Simulation summary

| Formula | Symmetry | Case | Method | Remark | Calculated smallest valence-to-conduction band gap at the same k-point [eV] |
|---|---|---|---|---|---|
| NaAgBaFeV2O8 | P3m1 | +2% biaxial strain in the (0001) plane | LAK | doubtful: a missing or small moment may come from starting with too little spin, or none | 1.880 |
| orthorhombic BeZn4Se3Te2 | Imm2 | - | LAK | - | 2.071 |